{"compound": "yttrium aluminum zirconium nitride (Y6Al4Zr6N9)", "space_group": "#164", "method": "r²SCAN", "cell volume per atom [A^3/atom]": 15.2}
{"compound": "actinium manganese silicide (Ac3MnSi5)", "space_group": "#189", "method": "r²SCAN", "shear modulus [GPa]": 55, "Young's modulus [GPa]": 134}
{"compound": "MoAlSiH", "space_group": "#62", "method": "r²SCAN", "total magnetic moment per atom [μB per atom]": 0.00}
{"compound": "Zr4C3Bi2", "space_group": "#164", "method": "r2SCAN+rVV10", "mass per unit volume [g/cm3]": 8.23, "energy above the lowest-energy combination of other phases [meV atom⁻¹]": -2, "cohesion energy [eV atom⁻¹]": 6.64, "DOS at the Fermi level [per eV per atom]": 0.18}